crystal; system; theory; remark; result
gas-phase reaction Hf(iPr)(NMe2)3 → Hf(NMe2)3 + iPr; -; CCSD(T)//PBE0-D3(BJ); not checked against measurements; DH_298 (bond dissociation enthalpy) 294.0 kJ mol⁻¹
gas-phase reaction TiCp2(OEt)2 → TiCp2(OEt) + OEt; -; ωB97M(2)//PBE0-D3(BJ); not checked against measurements; DH_298 (bond dissociation enthalpy) 297.9 kJ mol⁻¹
the gas-phase reaction Zn(acac)2(NCMe) → Zn(acac)2 + MeCN; NCMe: acetonitrile, acac: acetylacetonato; PBE0-D3(BJ); "not checked against measurements; a ligand is only loosely held"; "DH_298 (bond dissociation enthalpy) 22.7 kJ mol⁻¹; reaction entropy change at 298 K, 1 bar 123 J/(mol K)"
gas-phase reaction GeMe2(NH2)2 → GeMe(NH2)2 + Me; -; CCSD(T)//PBE0-D3(BJ); -; DH_298 (bond dissociation enthalpy) 330.6 kJ mol⁻¹
gas-phase reaction CdF2 → CdF + F; -; ωB97M(2)//PBE0-D3(BJ); -; DH_298 (bond dissociation enthalpy) 427.5 kJ mol⁻¹
gas-phase reaction GaH2(OtBu) → GaH(OtBu) + H; -; ωB97M-V//PBE0-D3(BJ); not checked against measurements; "DH_298 (bond dissociation enthalpy) 329.8 kJ mol⁻¹; Gibbs free energy change of the reaction at 298 K and 1 bar 294 kJ mol⁻¹; Gibbs free energy change of the reaction at 500 K and 1 bar 270 kJ mol⁻¹; Gibbs free energy change of the reaction at 700 K and 1 bar 245 kJ mol⁻¹"
gas-phase reaction TiCl4(CO) → TiCl4 + CO; -; CCSD(T)//PBE0-D3(BJ); not checked against measurements; DH_298 (bond dissociation enthalpy) -3.5 kJ mol⁻¹
gas-phase reaction BiCl2I → BiCl2 + I; -; r²SCAN-D4//PBE0-D3(BJ); not checked against measurements; DH_298 (bond dissociation enthalpy) 195.1 kJ mol⁻¹